We ran WC on Nb2Y5LaO14 (C2/m, monoclinic) (remark: doubtful: it includes the strain energy of another functional's geometry) and found that its mixing enthalpy with respect to Cmcm La3NbO7 and Cmcm Y3NbO7 is -17.68 meV atom⁻¹. We ran DFT (PBE) on NbY2LaO7 (Cmcm, orthorhombic) (remark: doubtful: the cell and its end members may not have kept one structure) and found that its mixing enthalpy with respect to Cmcm La3NbO7 and Cmcm Y3NbO7 is -29.48 meV atom⁻¹.